| Crystal | Symmetry | Case | Functional | Remark | ¹⁷⁷Hf Fermi contact hyperfine interaction [MHz] | Dipolar ¹⁷⁷Hf hyperfine coupling constant T (A∥ = a_iso + 2T) [MHz] |
|---|---|---|---|---|---|---|
| monoclinic hafnium oxide | - | S-Sn pair (S_O–Sn_Hf), charge +1, spin 1/2, on the O site with 3 Hf at a mean 2.08 Å, about C1 symmetry, nucleus: Hf with 6 O at 2.06 to 2.18 Å and 1 S at 2.48 Å, 2.48 Å from the atom with the most spin | DFT-HSE06 | this charge is never the stable one; the isotropic part lacks core polarization | -10.3 | -0.63 |
| HZO | Pc | La-Y pair (La_Hf–Y_Zr), polar orthorhombic phase, Hf and Zr in alternate (001) planes, charge -1, spin 1/2, about C1 symmetry, nucleus: Hf with 7 O at 2.07 to 2.20 Å, 2.13 Å from the atom with the most spin | DFT-HSE06 | this charge is never the stable one; the defect's images may have set the spin's place; the isotropic part lacks core polarization | -15.7 | -0.49 |
| zircon-type hafnium silicate | - | P-vacancy pair (P_Si–V_Si), charge 0, spin 1/2, about C1 symmetry, nucleus: Hf with 8 O at 1.94 to 2.39 Å, 4.29 Å from the atom with the most spin | PBEsol on HSE06 geometries | the isotropic part lacks core polarization | 8.57 | 0.97 |